Task: estimate the r²SCAN result for Si2Ti (#70) (C54 phase with b < a < c, strained uniaxially along the (001) normal, no lateral cell relaxation) (remark: past the first instability in r2SCAN).
Answer: distance between the Ti-Si neighbours that the load stretches most (at 12% tensile strain) 2.774 Å, distance between the Ti-Si neighbours that the load stretches most (at 15% tensile strain) 2.833 Å, distance between the Ti-Si neighbours that the load stretches most (at 18% tensile strain) 2.890 Å, distance between the Ti-Si neighbours that the load stretches most (at 21% tensile strain) 2.945 Å, distance between the Ti-Si neighbours that the load stretches most (at 24% tensile strain) 3.001 Å and distance between the Ti-Si neighbours that the load stretches most (at 27% tensile strain) 3.057 Å